MnAlTeO₆ [C2/c] by r2SCAN+U → shear modulus 82.6 GPa, Young's modulus 212 GPa, Poisson ratio 0.29, density 5.47 g/cm³, hydrostatic bulk modulus 159 GPa, universal anisotropy index 0.70
ordered BaHf₀.₅Zr₀.₅O₃ [Fm-3m] by DFT (r2SCAN) → shear modulus 105 GPa, Young's modulus 260 GPa, Poisson ratio 0.24, density 7.22 g/cm³, hydrostatic bulk modulus 167 GPa, universal anisotropy index 0.08
La₃Ti₃O₈Se₂ [P2₁/m] by r2SCAN+U → shear modulus 49.6 GPa, Young's modulus 129 GPa, Poisson ratio 0.30, density 5.50 g/cm³, hydrostatic bulk modulus 106 GPa, universal anisotropy index 0.30
1T'-tantalum ditelluride by r2SCAN+rVV10 → shear modulus 26.1 GPa, Young's modulus 64.5 GPa, Poisson ratio 0.24, density 9.04 g/cm³, hydrostatic bulk modulus 36.0 GPa, universal anisotropy index 2.3 [observed: density = 9.4 g/cm³]
BaZrGe₂O₇ [C2] by DFT (r2SCAN) → shear modulus 50.5 GPa, Young's modulus 131 GPa, Poisson ratio 0.30, density 5.05 g/cm³, hydrostatic bulk modulus 102 GPa, universal anisotropy index 1.9
CaSc₂Ag₃ [P4/mmm] by DFT (r2SCAN) → shear modulus 28.1 GPa, Young's modulus 73.9 GPa, Poisson ratio 0.32, density 5.85 g/cm³, hydrostatic bulk modulus 67.3 GPa, universal anisotropy index 0.13
Ti₅Mo₃ [Pmm2] by DFT (r2SCAN) → shear modulus 24.0 GPa, Young's modulus 68.4 GPa, Poisson ratio 0.42, density 6.69 g/cm³, hydrostatic bulk modulus 150 GPa, universal anisotropy index 10
NbNi₂P₂ [P-3m1] by DFT (r2SCAN) → shear modulus 70.5 GPa, Young's modulus 189 GPa, Poisson ratio 0.34, density 6.71 g/cm³, hydrostatic bulk modulus 194 GPa, universal anisotropy index 0.58